DFT results

| Formula | System | Method | Remark | ν_res for phonon scattering [THz] |
|---|---|---|---|---|
| β-SiC | carbon-site magnesium, net charge +4, off-centre Mg in the optimised geometry, akin to an interstitial with an adjacent vacancy | PBEsol (partly with r2SCAN force constants) + T-matrix | not checked against measurements; the defect's scattering is probably a little low; a weak resonance can come from the cell's size; from a small supercell, whose images affect the defect strongly | 3.9 |
| AlN | interstitial carbon, charge state +2 | PBEsol (partly with r2SCAN force constants) + T-matrix | not checked against measurements; the defect's scattering is probably a little low; a weak resonance can come from the cell's size; from a small supercell, whose images affect the defect strongly | 4.2 |